Computed values

At the r²SCAN+rVV10 level, COS on unpassivated, bare Ir(111) (0.98 intact molecules per nm²) (remark: this method missed its lab check; at best metastable, as a reacted form is lower in r2SCAN+rVV10) shows an adsorption energy (negative if bound) of -0.80 eV.

According to r²SCAN+rVV10, Ru(EtCp)2 adsorbed on hydroxylated rutile SnO2(110), with 4.7 terminal OH and 4.7 bridging OH per nm² (coverage 0.78 per nm², intact) (remark: not checked against measurements; the gap nearly closes, so it's sensitive to the cell and method; depends on the slab's thickness) has an adsorption energy (negative if bound) of -0.85 eV.

According to ωB97M-V//r²SCAN+rVV10, octafluorocyclobutane adsorbed on bare bixbyite In2O3(111) (0.56 intact molecules per nm²) (remark: not checked against measurements) has an adsorption energy (negative if bound) of -0.62 eV.

At the rev-vdW-DF2 level, GaMe3 adsorbed on θ-TaN(0001), with a full layer of NH in the places of the next N (1.12 intact molecules per nm²) (remark: not checked against measurements; an idealized termination) shows an adsorption energy (negative if bound) of -0.50 eV.

According to HSE06-D3//r²SCAN+rVV10, hexafluoroacetylacetone (enol) adsorbed on hydroxylated bixbyite Y2O3(111), with 3.1 bridging OH per nm² (0.52 intact molecules per nm²) (remark: not checked against measurements; at best metastable, as a reacted form is lower in r2SCAN+rVV10) has an adsorption energy (negative if bound) of -2.64 eV.

According to r²SCAN+rVV10, amorphous HfO2 bearing 6.7 OH per nm², with adsorbed CH2 (0.84 intact molecules per nm²) (remark: not checked against measurements; one small patch, and a learned potential made the glass; at best metastable, as a reacted form is lower in r2SCAN+rVV10; a bond of the surface opens) has an adsorption energy (negative if bound) of -2.43 eV.

According to RPBE//rev-vdW-DF2, CH3C(CH3)O on Ru(0001) (remark: the same calculation in rev-vdW-DF2 missed its lab check) has an adsorption energy E_ads (negative = bound) of 0.22 eV and an energy of formation from CH4(g), H2O(g) and H2(g) of 3.40 eV.

According to rev-vdW-DF2, HiPr-amd adsorbed on Si-terminated NiSi2(111) (HiPr-amd: N,N'-diisopropylacetamidine) (remark: this method missed its lab check) has an adsorption energy E_ads (negative = bound) of -1.43 eV and an energy of formation from CH4(g), NH3(g) and H2(g) of 5.27 eV.

At the RPA+rSE@PBEsol//r²SCAN+rVV10 level, Mo(CO)6/hydroxylated anatase TiO2(001), terminal OH density 4.7 nm⁻² (0.78 intact molecules per nm²) (remark: not checked against measurements; the real surface's reconstruction is left out) shows an adsorption energy (negative if bound) of -0.60 eV.

At the rev-vdW-DF2//r²SCAN+rVV10 level, the W(CO)6/amorphous InGaZnO4 adsorption system with a bare substrate (0.86 intact molecules per nm²) (remark: not checked against measurements; one small patch, and a learned potential made the glass; a bond of the surface opens) shows an adsorption energy (negative if bound) of -0.88 eV.

According to optB88-vdW//rev-vdW-DF2, an adsorbed I atom on the Si-terminated PtSi(011) surface (axes b < a < c) (remark: the same calculation in rev-vdW-DF2 missed its lab check) has an adsorption energy E_ads (negative = bound) of -2.72 eV and a formation energy w.r.t. HI(g) + H2(g) of -1.64 eV.

At the r²SCAN+rVV10//rev-vdW-DF2 level, tmeda adsorbed on Co/Si-terminated CoSi(100) (tmeda: tetramethylethylenediamine) (remark: the same calculation in rev-vdW-DF2 missed its lab check; the slab's lower magnetic state isn't used) shows an adsorption energy E_ads (negative = bound) of -2.29 eV and an energy of formation from CH4(g), NH3(g) and H2(g) of 4.19 eV.

At the r²SCAN+rVV10//rev-vdW-DF2 level, PF3 adsorbed on Rh(111) precovered with 6.0 Cl per nm² (1.01 nm² cell) (remark: the same calculation in rev-vdW-DF2 missed its lab check on clean surfaces; the slab's lower magnetic state isn't used) shows an adsorption energy E_ads (negative = bound) of -2.11 eV and a ΔE_ads relative to the clean surface (positive = weaker adsorption) of 0.16 eV.

According to r²SCAN+rVV10//rev-vdW-DF2, CO2 on Ni-terminated δ-Ni2Si(100), axes b < a < c (remark: the same calculation in rev-vdW-DF2 missed its lab check) has an adsorption energy E_ads (negative = bound) of -0.65 eV and an energy of formation from H2O(g), CH4(g) and H2(g) of 1.67 eV.

At the optB88-vdW//rev-vdW-DF2 level, Ti(N(CH3)2)4 adsorbed on Al-terminated γ-TiAl(110) (remark: the same calculation in rev-vdW-DF2 missed its lab check) shows an adsorption energy E_ads (negative = bound) of -1.74 eV and a reaction energy to form it from solid titanium and gaseous CH4, NH3 and H2 of 3.72 eV.

According to r²SCAN+rVV10, CH4 adsorbed on 4H-SiC(0001), with one OH on each top Si atom (coverage 1.02 per nm², intact) (remark: not checked against measurements; an idealized termination) has an adsorption energy (negative if bound) of -0.13 eV.

According to rev-vdW-DF2, HCl on unpassivated, bare Cu(110) (0.93 intact molecules per nm²) (remark: the same calculation in r2SCAN+rVV10 missed its lab check; at best metastable, as a reacted form is lower in r2SCAN+rVV10) has an adsorption energy (negative if bound) of -0.31 eV.

According to r²SCAN+rVV10, the PH3/β-Si3N4(0001) adsorption system with site densities of 6.0 per nm² for NH2 and 6.0 per nm² for NH (0.67 intact molecules per nm²) (remark: not checked against measurements) has an adsorption energy (negative if bound) of -0.25 eV.

At the RPA+rSE@PBEsol//r²SCAN+rVV10 level, the HF/In0.5Ga0.5As(110) adsorption system with a bare substrate (0.69 intact molecules per nm²) (remark: not checked against measurements; the alloy is an ordered stand-in) shows an adsorption energy (negative if bound) of -0.55 eV.

According to HSE06-D3//r²SCAN+rVV10, acetylacetone (enol) adsorbed on bare α-Al2O3(0001) (coverage 0.73 per nm², intact) (remark: at best metastable, as a reacted form is lower in r2SCAN+rVV10) has an adsorption energy (negative if bound) of -2.15 eV.

At the RPBE-D3//r²SCAN+rVV10 level, TiCl4 on mono-Cl-terminated Ge(100)-(2×1), both dimer atoms carrying one Cl each (0.78 intact molecules per nm²) (remark: not checked against measurements) shows an adsorption energy (negative if bound) of -0.28 eV.

According to rev-vdW-DF2, HfBr4 adsorption on TiN(111) carrying a complete O overlayer in the positions of the next N plane (1.08 intact molecules per nm²) (remark: not checked against measurements; an idealized termination) has an adsorption energy (negative if bound) of -0.44 eV.

According to RPBE//rev-vdW-DF2, HCN* on TiSi2(131) (C54 phase, Si/Ti termination, cell with a < b < c) (remark: the same calculation in rev-vdW-DF2 missed its lab check; the surface itself rearranges) has an adsorption energy E_ads (negative = bound) of -1.32 eV and an energy of formation from CH4(g), NH3(g) and H2(g) of 1.88 eV.

According to optB88-vdW//rev-vdW-DF2, AlCl3* on Al-terminated RuAl(100) (remark: the same calculation in rev-vdW-DF2 missed its lab check) has an adsorption energy E_ads (negative = bound) of -2.57 eV and a formation energy referenced to solid Al and gas-phase HCl and H2 of -5.86 eV.

According to RPBE-D3//r²SCAN+rVV10, Ta(NMe2)5 adsorbed on a free monolayer of WSe2 (0.66 intact molecules per nm²) (remark: not checked against measurements) has an adsorption energy (negative if bound) of -0.93 eV.

According to rev-vdW-DF2, PhSH adsorbed on bare β-Mo2N(001) (0.69 intact molecules per nm²) (remark: the same calculation in r2SCAN+rVV10 missed its lab check; the surface is metastable, as it has a lower form; at best metastable, as a reacted form is lower in r2SCAN+rVV10) has an adsorption energy (negative if bound) of -2.88 eV.

According to HSE06-D3//r²SCAN+rVV10, H2O/Si(110):H, with each top-layer Si bonded to a single H (0.80 intact molecules per nm²) (remark: not checked against measurements) has an adsorption energy (negative if bound) of -0.12 eV.

According to RPBE//rev-vdW-DF2, Ni/Si-terminated NiSi(111) with adsorbed SiCl3N(CH3)2 (remark: the same calculation in rev-vdW-DF2 missed its lab check) has an adsorption energy E_ads (negative = bound) of 0.61 eV and a formation energy referenced to gas-phase CH4, NH3, SiH4, HCl and H2 of 0.42 eV.

According to r²SCAN+rVV10//rev-vdW-DF2, SiCl4 on the Ru/Si-terminated CsCl-type RuSi(110) surface (remark: the same calculation in rev-vdW-DF2 missed its lab check) has an adsorption energy E_ads (negative = bound) of -0.52 eV and an energy of formation from HCl(g), SiH4(g) and H2(g) of -3.85 eV.

According to RPBE//rev-vdW-DF2, Al(EtCp)(CH3)2 adsorbed on Al/Ni-terminated NiAl(110) (remark: the same calculation in rev-vdW-DF2 missed its lab check) has an adsorption energy E_ads (negative = bound) of 0.82 eV and a formation energy referenced to solid Al and gas-phase CH4 and H2 of 10.16 eV.

According to ωB97M-V//r²SCAN+rVV10, acetone adsorbed on bare monoclinic WO3(001) (0.92 intact molecules per nm²) has an adsorption energy (negative if bound) of -1.38 eV.

At the RPBE-D3//r²SCAN+rVV10 level, HF(ads) on surface-fluorinated wurtzite-structure ZnO(10-10) with 11.9 F per 100 Å² (0.75 intact molecules per nm²) (remark: not checked against measurements; the surface is metastable, as it has a lower form; at best metastable, as a reacted form is lower in r2SCAN+rVV10) shows an adsorption energy (negative if bound) of -0.33 eV.